Relaxed structures from a DFT study of a free-standing (101) film of 6 cation layers cut from anatase (I41/amd) TiO2; 2×1 cell, bare, doped with 1 N for O and 1 F for O per 39 Å² cell

They can include metastable forms, forms that only their symmetry keeps from distorting, and reference structures, such as a clean host or a free molecule. Many lattices were held, and may come from another functional. Learned potentials proposed many of the starting structures, and made any amorphous part.

A film (1 F, 1 N, 46 O and 24 Ti atoms), relaxed in r2SCAN+rVV10:
72
Lattice="7.5494 0 0 1.8873 5.1251 0 0 0 33.9" pbc="T T F"
O 3.77 3.17 6.976
O 7.545 3.171 6.976
O 3.77 0.157 7.626
O 7.545 0.157 7.626
Ti 3.77 4.77 7.839
Ti 7.545 4.77 7.84
O 1.883 1.608 8.381
O 5.658 1.608 8.381
Ti 3.77 1.992 8.392
Ti 7.545 1.992 8.392
O 3.771 3.833 9.346
O 7.546 3.833 9.346
O 3.771 1.587 10.433
O 7.546 1.586 10.433
Ti 3.771 3.336 11.273
Ti 7.547 3.337 11.277
O 1.884 3.742 11.356
O 5.658 3.742 11.356
O 1.884 0.11 11.907
O 5.659 0.11 11.907
Ti 3.771 0.479 11.998
Ti 7.546 0.483 11.994
O 3.772 2.294 12.816
O 7.547 2.293 12.816
O 3.772 0.105 13.952
O 7.547 0.104 13.951
Ti 3.772 1.906 14.734
Ti 7.549 1.905 14.745
O 1.886 2.293 14.849
O 5.66 2.294 14.849
O 3.773 3.776 15.414
O 7.548 3.774 15.415
Ti 5.66 4.145 15.535
Ti 1.886 4.154 15.525
O 7.546 0.847 16.311
O 3.775 0.85 16.309
O 1.886 3.792 17.458
O 5.661 3.794 17.462
Ti 3.771 0.489 18.215
Ti 7.551 0.482 18.244
O 1.887 0.865 18.347
O 5.661 0.866 18.355
O 3.773 2.346 18.921
O 7.55 2.343 18.918
Ti 1.888 2.733 19.031
Ti 5.662 2.712 19.054
O 1.888 4.538 19.817
O 5.66 4.553 19.81
O 1.877 2.355 20.957
O 5.67 2.379 20.966
Ti 5.651 4.174 21.695
Ti 1.898 4.159 21.775
O 3.775 4.529 21.858
O 7.547 4.537 21.864
O 3.766 0.919 22.378
O 7.556 0.899 22.403
Ti 1.89 1.31 22.508
Ti 5.656 1.239 22.562
O 1.892 3.064 23.344
O 5.654 3.124 23.355
O 1.896 0.82 24.438
N 5.654 0.856 24.476
Ti 5.65 2.687 25.161
Ti 1.901 2.671 25.395
O 3.782 3.038 25.416
O 7.542 3.077 25.394
Ti 7.532 4.961 25.938
Ti 3.789 5.014 25.955
O 1.897 4.49 26.181
O 5.651 4.517 26.18
O 1.873 1.5 26.807
F 5.681 1.498 26.924

A film (1 F, 1 N, 46 O and 24 Ti atoms), relaxed in r2SCAN+rVV10:
72
Lattice="7.5494 0 0 1.8873 5.1251 0 0 0 33.8" pbc="T T F"
O 3.775 3.182 6.984
O 7.55 3.182 6.984
O 3.775 0.167 7.635
O 7.55 0.167 7.635
Ti 3.775 4.781 7.849
Ti 7.549 4.781 7.85
O 1.888 1.619 8.387
O 5.662 1.619 8.388
Ti 3.776 2.003 8.398
Ti 7.55 2.003 8.399
O 3.775 3.843 9.354
O 7.55 3.843 9.355
O 3.775 1.595 10.44
O 7.55 1.595 10.44
Ti 3.774 3.345 11.284
Ti 7.549 3.344 11.286
O 1.887 3.75 11.365
O 5.661 3.75 11.365
O 1.887 0.119 11.915
O 5.662 0.118 11.915
Ti 3.774 0.49 12.001
Ti 7.549 0.491 12.002
O 3.775 2.3 12.825
O 7.549 2.3 12.825
O 3.775 0.109 13.958
O 7.549 0.109 13.958
Ti 3.774 1.909 14.749
Ti 7.55 1.907 14.753
O 1.888 2.296 14.858
O 5.662 2.296 14.859
O 3.775 3.779 15.42
O 7.549 3.779 15.421
Ti 1.887 4.157 15.532
Ti 5.662 4.154 15.532
O 3.775 0.849 16.319
O 7.55 0.848 16.319
O 1.888 3.79 17.463
O 5.663 3.791 17.466
Ti 3.774 0.486 18.238
Ti 7.552 0.478 18.251
O 1.889 0.859 18.36
O 5.663 0.863 18.359
O 3.776 2.343 18.925
O 7.551 2.341 18.927
Ti 1.888 2.729 19.038
Ti 5.665 2.722 19.039
O 1.884 4.533 19.82
O 5.668 4.537 19.822
O 1.889 2.349 20.96
O 5.662 2.354 20.969
Ti 5.653 4.179 21.743
Ti 1.898 4.155 21.778
O 3.777 4.541 21.851
O 7.55 4.536 21.873
O 3.774 0.9 22.423
O 7.552 0.907 22.406
Ti 1.887 1.313 22.525
Ti 5.667 1.28 22.515
O 1.916 3.066 23.333
O 5.637 3.083 23.343
O 1.853 0.812 24.441
O 5.691 0.819 24.429
Ti 5.636 2.827 25.272
O 7.571 3.08 25.27
Ti 1.898 2.647 25.407
O 3.761 3.005 25.372
Ti 7.534 4.914 25.868
Ti 3.772 4.999 25.967
N 5.678 4.508 26.144
O 1.88 4.438 26.24
O 1.841 1.494 26.816
F 5.743 1.532 26.816

A film (1 F, 1 N, 46 O and 24 Ti atoms), relaxed in r2SCAN+rVV10:
72
Lattice="7.5494 0 0 1.8873 5.1251 0 0 0 33.9" pbc="T T F"
O 3.786 3.162 7
O 7.56 3.161 7.002
O 3.785 0.149 7.649
O 7.56 0.149 7.65
Ti 3.785 4.762 7.863
Ti 7.56 4.761 7.864
O 1.898 1.599 8.406
O 5.673 1.599 8.406
Ti 3.786 1.983 8.415
Ti 7.56 1.983 8.419
O 3.784 3.825 9.37
O 7.559 3.826 9.37
O 3.784 1.58 10.457
O 7.559 1.58 10.459
Ti 3.782 3.334 11.297
Ti 7.559 3.327 11.301
O 1.896 3.736 11.382
O 5.671 3.737 11.38
O 1.896 0.104 11.932
O 5.671 0.104 11.932
Ti 3.785 0.474 12.016
Ti 7.557 0.475 12.027
O 3.783 2.288 12.839
O 7.557 2.289 12.841
O 3.784 0.101 13.975
O 7.558 0.101 13.977
Ti 3.779 1.909 14.756
Ti 7.56 1.895 14.769
O 1.896 2.289 14.875
O 5.669 2.29 14.874
O 3.783 3.771 15.437
O 7.557 3.771 15.441
Ti 5.672 4.144 15.542
Ti 1.893 4.146 15.569
O 3.781 0.845 16.332
O 7.558 0.845 16.335
O 1.899 3.789 17.486
O 5.668 3.791 17.482
Ti 3.774 0.5 18.235
Ti 7.563 0.465 18.269
O 1.897 0.857 18.383
O 5.668 0.866 18.368
O 3.783 2.342 18.941
O 7.557 2.341 18.944
Ti 5.677 2.714 19.036
Ti 1.89 2.721 19.098
O 1.882 4.545 19.839
O 5.68 4.54 19.838
O 1.898 2.367 20.984
O 5.668 2.355 20.985
Ti 5.639 4.204 21.716
Ti 1.908 4.116 21.798
O 3.783 4.53 21.867
O 7.554 4.528 21.9
O 3.786 0.896 22.428
O 7.552 0.911 22.42
Ti 5.692 1.257 22.487
Ti 1.888 1.277 22.647
O 1.92 3.09 23.378
O 5.629 3.078 23.384
N 1.87 0.8 24.506
O 5.697 0.832 24.467
Ti 5.606 2.753 25.211
Ti 1.902 2.55 25.405
O 7.545 3.058 25.371
O 3.787 3.002 25.487
Ti 7.601 4.891 25.894
Ti 3.748 5.007 26.04
O 5.7 4.469 26.156
O 1.843 4.499 26.251
F 5.658 1.479 26.846
O 1.878 1.485 26.9

A film (1 F, 1 N, 46 O and 24 Ti atoms), relaxed in r2SCAN+rVV10:
72
Lattice="7.5494 0 0 1.8873 5.1251 0 0 0 33.9" pbc="T T F"
O 3.773 3.161 6.98
O 7.548 3.16 6.979
O 3.773 0.149 7.626
O 7.548 0.149 7.627
Ti 3.773 4.761 7.842
Ti 7.547 4.761 7.836
O 1.886 1.599 8.385
O 5.66 1.599 8.383
Ti 3.774 1.984 8.396
Ti 7.548 1.981 8.398
O 3.773 3.826 9.349
O 7.547 3.829 9.345
O 3.773 1.582 10.438
O 7.547 1.583 10.436
Ti 3.774 3.333 11.28
Ti 7.546 3.332 11.266
O 1.885 3.74 11.358
O 5.66 3.739 11.359
O 1.886 0.105 11.912
O 5.659 0.107 11.911
Ti 3.774 0.479 12.001
Ti 7.546 0.469 12.01
O 3.772 2.292 12.821
O 7.548 2.297 12.814
O 3.771 0.107 13.96
O 7.549 0.111 13.955
Ti 3.777 1.908 14.75
Ti 7.546 1.916 14.715
O 1.886 2.3 14.854
O 5.661 2.298 14.852
O 3.776 3.777 15.422
O 7.546 3.782 15.417
Ti 5.661 4.159 15.537
Ti 1.885 4.137 15.557
O 3.774 0.85 16.32
O 7.55 0.87 16.302
O 1.891 3.822 17.463
O 5.658 3.798 17.474
Ti 7.545 0.504 18.168
Ti 3.782 0.487 18.254
O 1.887 0.863 18.364
O 5.664 0.864 18.357
O 3.784 2.345 18.917
O 7.542 2.359 18.909
Ti 5.667 2.737 19.045
Ti 1.885 2.679 19.108
O 5.67 4.538 19.846
O 1.88 4.594 19.819
O 5.653 2.346 20.99
N 1.9 2.373 21.021
Ti 1.875 4.177 21.593
Ti 5.692 4.165 21.799
O 7.554 4.532 21.894
O 3.773 4.552 21.884
O 3.787 0.867 22.516
O 7.54 0.926 22.503
Ti 1.871 1.23 22.486
Ti 5.682 1.306 22.534
O 5.661 3.066 23.386
F 1.889 3.153 23.475
O 5.686 0.828 24.487
O 1.873 0.922 24.526
Ti 5.671 2.679 25.399
O 3.765 3.079 25.438
O 7.561 3.058 25.473
Ti 1.884 2.658 25.57
Ti 3.777 5.011 25.971
Ti 7.552 5.04 25.995
O 5.66 4.52 26.167
O 1.893 4.522 26.257
O 5.642 1.518 26.841
O 1.908 1.475 26.921

A film (1 F, 1 N, 46 O and 24 Ti atoms), relaxed in r2SCAN+rVV10:
72
Lattice="7.5494 0 0 1.8873 5.1251 0 0 0 33.9" pbc="T T F"
O 3.805 3.18 6.992
O 7.578 3.181 6.99
O 3.804 0.167 7.64
O 7.578 0.167 7.638
Ti 3.804 4.779 7.854
Ti 7.578 4.781 7.852
O 1.916 1.618 8.394
O 5.691 1.618 8.396
Ti 3.803 2.002 8.41
Ti 7.579 2.001 8.404
O 3.803 3.845 9.36
O 7.578 3.843 9.359
O 3.803 1.598 10.449
O 7.578 1.596 10.448
Ti 3.804 3.34 11.291
Ti 7.574 3.35 11.283
O 1.914 3.752 11.372
O 5.69 3.752 11.373
O 1.915 0.121 11.925
O 5.689 0.119 11.921
Ti 3.801 0.49 12.026
Ti 7.579 0.486 12.007
O 3.803 2.307 12.832
O 7.573 2.304 12.831
O 3.805 0.118 13.97
O 7.571 0.115 13.969
Ti 7.566 1.93 14.734
Ti 3.804 1.904 14.763
O 1.909 2.309 14.858
O 5.688 2.301 14.875
O 3.799 3.787 15.433
O 7.574 3.786 15.433
Ti 1.917 4.149 15.534
Ti 5.682 4.161 15.58
O 3.782 0.871 16.328
O 7.588 0.859 16.325
O 1.909 3.797 17.489
O 5.689 3.823 17.475
Ti 7.55 0.524 18.193
Ti 3.809 0.456 18.265
O 1.907 0.86 18.393
O 5.686 0.864 18.352
O 7.58 2.344 18.933
O 3.788 2.357 18.932
Ti 1.927 2.696 19.036
Ti 5.679 2.715 19.141
O 1.889 4.555 19.845
O 5.694 4.568 19.862
N 5.675 2.314 21
O 1.923 2.362 21.05
Ti 1.853 4.226 21.642
Ti 5.708 4.043 21.784
O 3.791 4.518 21.904
O 7.574 4.481 21.935
O 7.579 0.867 22.467
Ti 1.948 1.165 22.509
Ti 5.667 1.302 22.548
O 3.782 0.886 22.551
O 5.682 3.029 23.444
F 1.901 3.113 23.446
O 5.734 0.773 24.532
O 1.864 0.877 24.505
Ti 5.69 2.625 25.425
O 3.774 3.027 25.436
O 7.577 3.009 25.504
Ti 1.893 2.612 25.576
Ti 3.79 4.953 25.959
Ti 7.568 4.997 26.034
O 5.663 4.474 26.18
O 1.917 4.467 26.277
O 1.925 1.417 26.91
O 5.643 1.471 26.882

A film (1 F, 1 N, 46 O and 24 Ti atoms), relaxed in r2SCAN+rVV10:
72
Lattice="7.5494 0 0 1.8873 5.1251 0 0 0 33.9" pbc="T T F"
O 3.771 3.176 7.023
O 7.545 3.175 7.023
O 3.771 0.161 7.673
O 7.545 0.161 7.673
Ti 3.77 4.775 7.887
Ti 7.546 4.774 7.888
O 1.884 1.613 8.427
O 5.658 1.612 8.428
Ti 3.771 1.996 8.437
Ti 7.546 1.997 8.438
O 3.77 3.837 9.393
O 7.547 3.836 9.393
O 3.771 1.59 10.478
O 7.548 1.59 10.48
Ti 3.771 3.34 11.322
Ti 7.547 3.337 11.326
O 1.885 3.744 11.406
O 5.659 3.745 11.402
O 1.885 0.113 11.956
O 5.66 0.113 11.952
Ti 3.772 0.484 12.038
Ti 7.546 0.486 12.043
O 3.775 2.295 12.862
O 7.545 2.295 12.865
O 3.778 0.104 13.995
O 7.545 0.104 13.998
Ti 3.773 1.906 14.784
Ti 7.552 1.899 14.797
O 1.887 2.292 14.892
O 5.662 2.289 14.903
O 3.775 3.774 15.452
O 7.55 3.773 15.466
Ti 5.662 4.149 15.567
Ti 1.887 4.152 15.573
O 3.763 0.847 16.355
O 7.563 0.839 16.359
O 1.899 3.778 17.505
O 5.655 3.791 17.499
Ti 3.777 0.491 18.271
Ti 7.551 0.46 18.299
O 1.89 0.837 18.427
O 5.665 0.872 18.367
O 3.777 2.342 18.97
O 7.554 2.33 18.954
Ti 1.883 2.72 19.086
Ti 5.674 2.72 19.062
O 1.824 4.52 19.866
O 5.733 4.537 19.851
O 1.883 2.325 21.007
O 5.679 2.338 20.991
Ti 2.003 4.121 21.835
Ti 5.549 4.202 21.753
N 3.779 4.513 21.881
F 7.56 4.476 21.908
O 3.829 0.886 22.449
O 7.511 0.865 22.482
Ti 1.879 1.262 22.543
Ti 5.684 1.43 22.603
O 1.867 3.051 23.409
O 5.706 3.07 23.402
O 1.917 0.801 24.477
O 5.65 0.797 24.498
Ti 1.899 2.647 25.414
O 3.789 3.024 25.446
Ti 5.667 2.636 25.48
O 7.554 3.021 25.471
Ti 3.786 4.997 25.989
Ti 7.556 4.979 25.998
O 1.899 4.482 26.187
O 5.669 4.47 26.231
O 1.896 1.466 26.844
O 5.671 1.453 26.877

A film (1 F, 1 N, 46 O and 24 Ti atoms), relaxed in r2SCAN+rVV10:
72
Lattice="7.5494 0 0 1.8873 5.1251 0 0 0 33.9" pbc="T T F"
O 3.784 3.161 7.022
O 7.561 3.16 7.025
O 3.784 0.148 7.671
O 7.56 0.147 7.676
Ti 3.784 4.76 7.885
Ti 7.559 4.759 7.888
O 1.898 1.598 8.429
O 5.672 1.598 8.426
Ti 3.786 1.981 8.437
Ti 7.56 1.982 8.442
O 3.787 3.823 9.391
O 7.555 3.824 9.395
O 3.787 1.578 10.48
O 7.555 1.579 10.483
Ti 3.78 3.332 11.319
Ti 7.558 3.327 11.328
O 1.894 3.739 11.398
O 5.67 3.734 11.41
O 1.895 0.103 11.951
O 5.67 0.103 11.963
Ti 3.783 0.474 12.042
Ti 7.558 0.476 12.048
O 3.766 2.292 12.862
O 7.57 2.285 12.866
O 3.773 0.109 13.999
O 7.563 0.094 14.004
Ti 3.78 1.919 14.78
Ti 7.551 1.889 14.8
O 1.891 2.274 14.929
O 5.668 2.312 14.864
O 3.779 3.78 15.469
O 7.555 3.765 15.462
Ti 1.884 4.146 15.59
Ti 5.675 4.153 15.567
O 7.481 0.839 16.365
O 3.851 0.857 16.352
O 1.892 3.776 17.517
O 5.668 3.789 17.5
Ti 3.661 0.529 18.246
Ti 7.664 0.46 18.302
F 5.67 0.82 18.402
N 1.89 0.854 18.388
O 3.829 2.336 18.971
O 7.506 2.321 18.986
Ti 1.88 2.702 19.08
Ti 5.683 2.871 19.135
O 1.843 4.547 19.894
O 5.716 4.556 19.883
O 1.904 2.355 21.015
O 5.652 2.36 21.042
Ti 1.892 4.177 21.813
Ti 5.658 4.159 21.891
O 3.778 4.541 21.914
O 7.55 4.538 21.956
O 3.775 0.903 22.499
O 7.552 0.912 22.478
Ti 1.888 1.327 22.563
Ti 5.664 1.303 22.571
O 1.893 3.059 23.402
O 5.658 3.069 23.426
O 1.887 0.811 24.493
O 5.666 0.823 24.505
Ti 1.889 2.657 25.44
Ti 5.662 2.656 25.471
O 3.776 3.038 25.47
O 7.55 3.042 25.464
Ti 3.774 5.007 26.002
Ti 7.552 5.002 26.005
O 1.888 4.492 26.21
O 5.663 4.493 26.224
O 1.885 1.48 26.862
O 5.665 1.474 26.878

A film (1 F, 1 N, 46 O and 24 Ti atoms), relaxed in r2SCAN+rVV10:
72
Lattice="7.5494 0 0 1.8873 5.1251 0 0 0 33.9" pbc="T T F"
O 3.748 3.164 7.017
O 7.526 3.163 7.016
O 3.75 0.154 7.661
O 7.525 0.153 7.665
Ti 3.752 4.765 7.879
Ti 7.523 4.765 7.872
O 1.863 1.603 8.425
O 5.637 1.603 8.419
Ti 3.75 1.988 8.436
Ti 7.524 1.983 8.435
O 3.756 3.831 9.385
O 7.521 3.834 9.383
O 3.755 1.587 10.478
O 7.523 1.588 10.475
Ti 3.756 3.334 11.318
Ti 7.525 3.342 11.299
O 1.864 3.749 11.388
O 5.642 3.743 11.405
O 1.866 0.111 11.949
O 5.64 0.112 11.957
Ti 7.528 0.472 12.047
Ti 3.751 0.485 12.052
O 3.74 2.303 12.86
O 7.544 2.302 12.851
O 3.747 0.121 14.002
O 7.536 0.116 14.003
Ti 7.522 1.935 14.739
Ti 3.766 1.917 14.797
O 1.867 2.308 14.917
O 5.645 2.326 14.867
O 3.756 3.79 15.482
O 7.531 3.789 15.458
Ti 1.868 4.142 15.604
Ti 5.645 4.176 15.597
O 7.49 0.887 16.341
O 3.801 0.871 16.357
O 1.858 3.847 17.546
O 5.651 3.814 17.513
Ti 7.546 0.571 18.174
Ti 3.741 0.506 18.311
N 1.865 0.872 18.403
O 5.649 0.912 18.441
O 3.769 2.403 19.019
O 7.518 2.414 18.996
Ti 1.87 2.603 19.042
Ti 5.644 2.737 19.076
O 5.668 4.563 19.908
F 1.825 4.67 19.944
O 1.863 2.441 21.047
O 5.652 2.367 21.03
Ti 5.664 4.186 21.8
O 3.749 4.571 21.915
Ti 1.853 4.147 21.974
O 7.536 4.544 21.959
O 3.754 0.925 22.475
O 7.533 0.93 22.506
Ti 1.87 1.291 22.541
Ti 5.641 1.352 22.57
O 5.63 3.071 23.416
O 1.88 3.091 23.455
O 1.871 0.834 24.493
O 5.644 0.816 24.502
Ti 5.647 2.654 25.446
Ti 1.866 2.65 25.497
O 3.755 3.037 25.483
O 7.533 3.034 25.48
Ti 3.76 4.994 25.988
Ti 7.53 5.009 26.008
O 1.871 4.492 26.226
O 5.643 4.495 26.206
O 1.87 1.457 26.884
O 5.643 1.478 26.871

A film (1 F, 1 N, 46 O and 24 Ti atoms), relaxed in r2SCAN+rVV10:
72
Lattice="7.5494 0 0 1.8873 5.1251 0 0 0 33.9" pbc="T T F"
O 3.804 3.217 6.996
O 7.583 3.213 6.991
O 3.805 0.205 7.637
O 7.581 0.205 7.64
Ti 7.579 4.816 7.842
Ti 3.807 4.817 7.859
O 1.919 1.654 8.401
O 5.693 1.655 8.396
Ti 3.807 2.04 8.412
Ti 7.581 2.035 8.414
O 3.807 3.881 9.365
O 7.577 3.89 9.355
O 3.804 1.638 10.458
O 7.579 1.644 10.451
Ti 3.805 3.388 11.299
Ti 7.575 3.389 11.265
O 1.915 3.798 11.373
O 5.691 3.795 11.375
O 1.918 0.16 11.931
O 5.688 0.167 11.927
Ti 3.805 0.536 12.022
Ti 7.576 0.517 12.043
O 3.8 2.347 12.844
O 7.578 2.368 12.826
O 3.798 0.161 13.988
O 7.581 0.186 13.972
Ti 7.573 1.97 14.695
Ti 3.806 1.961 14.774
O 1.913 2.342 14.883
O 5.689 2.345 14.874
O 3.809 3.825 15.44
O 7.568 3.841 15.425
Ti 1.909 4.157 15.63
Ti 5.694 4.209 15.56
O 7.567 0.95 16.335
O 3.807 0.899 16.361
O 5.687 3.837 17.519
N 1.915 3.857 17.548
Ti 7.561 0.536 18.11
Ti 3.826 0.536 18.287
O 1.909 0.922 18.401
O 5.69 0.909 18.413
O 3.81 2.361 19.033
Ti 1.896 2.711 19.034
O 7.563 2.411 19.052
Ti 5.707 2.78 19.084
O 5.68 4.592 19.894
F 1.918 4.682 19.964
O 5.68 2.412 21.044
O 1.914 2.489 21.081
Ti 5.697 4.226 21.818
O 3.79 4.615 21.941
O 7.574 4.593 21.947
Ti 1.895 4.187 22.001
O 3.794 0.963 22.494
O 7.57 0.976 22.523
Ti 1.909 1.343 22.561
Ti 5.68 1.393 22.579
O 5.675 3.12 23.425
O 1.911 3.14 23.485
O 1.908 0.882 24.518
O 5.683 0.863 24.516
Ti 1.903 2.695 25.523
Ti 5.684 2.7 25.463
O 3.793 3.083 25.501
O 7.569 3.079 25.503
Ti 3.796 5.041 26.009
Ti 7.567 5.055 26.022
O 1.907 4.538 26.249
O 5.681 4.541 26.22
O 1.908 1.502 26.909
O 5.678 1.524 26.886
